Calculations on a surface Ru atom (bonded to O and 9 Ru, and to Cl of the adsorbate; 1.1 Å below the adsorbate-free surface's top heavy atom; one of 2 alike) beside intact adsorbed TaCl5 on 0.25 ML O(hcp)/Ru(0001)-(2×2) (at a coverage of 0.99/nm²) with r²SCAN ΔSCF on r²SCAN+rVV10 geometries (remark: its lab check passed, but had no case like this) yield a core-level Ru 3d5/2 binding energy (from the Fermi level, calibrated to one measured line) of 280.13 eV, a core-level Ru 3d5/2 binding-energy shift (relative to the substrate's own line) of 0.14 eV, an initial-state part of the Ru 3d5/2 shift (relative to the substrate's own line) of 0.20 eV and a final-state (screening) part of the Ru 3d5/2 shift (relative to the substrate's own line) of -0.06 eV.